Calculated properties

When ordered In₀.₃₇₅Ga₀.₂₅Al₀.₃₇₅N (space group P3m1) is calculated with GGA-PBE, the cell length a is 3.312 angstrom and the c-axis lattice parameter is 21.71 angstrom.
We ran GGA-PBEsol on the (110) surface of ScTaRu₂ (space group Fm3̄m) (t_film = 8.9 Å) and found that its vacuum work function is 4.38 eV.
When the (112̄0) surface of Ga₅N₂P₂As (space group R3m) (t_film = 5.4 Å) is calculated with DFT-LDA, the average nearest-neighbour interatomic distance is 2.071 angstrom, the slab thickness between the outermost nuclei is 4.557 angstrom and the minimum nearest-neighbour distance is 1.846 angstrom.
We ran GGA-PBEsol on the (112̄0) surface of ScGaMgO₄ (space group R3m) (t_film = 6.7 Å) and found that its ionization potential is 5.81 eV.
When an ultrathin sheet of ZrSnS₂Se₂ (space group Cm) (2 ML) is calculated with PBE+D3(BJ), the cleavage energy E_cl is 0.38 J m⁻².
When the (001) surface of rutile-type iridium oxide (t_film = 6.4 Å) is calculated with SevenNet-0 (machine-learned potential), the surface energy σ is 1.51 J m⁻².
We ran GGA-PBE on a Cu_Al⁰ center in Al₂Cu (space group P3̄m1) (27 atoms per supercell) and found that its average outward relaxation of the first-neighbor shell around the defect is -0.031 angstrom and its largest atomic shift in the host crystal is 0.041 angstrom.
When an ultrathin sheet of SbP (antimony phosphide) (space group Aem2) (layer count 1) is calculated with PBE+D3(BJ) (remark: doubtful), the EA is 3.74 eV.
We ran WC on the (100) surface of WGeSi (space group I4mm) (t_film = 8.2 Å) and found that its density of states within about 0.2 eV of the Fermi energy is 0.552 states/eV per atom.
We ran MACE-MPA-0 (machine-learned potential) on ordered GeS₀.₂Se₀.₄Te₀.₄ (space group Cm) and found that its cell volume per atom is 25.3 A^3/atom.
We ran WC on the (110) surface of Fe (iron) (space group Fm3̄m) (t_film = 9.6 Å) (remark: doubtful: it includes the strain energy of another functional's geometry) and found that its surface energy σ is 3.61 J m⁻². Measurements on Fe (δ, Im-3m) find a mean surface energy of 2.22 J/m² (high temperature, near melting point).
When TiW6 (space group Fmmm) is calculated with DFT-LDA, the density of states within about 0.4 eV of the Fermi energy is 0.625 states/eV per atom.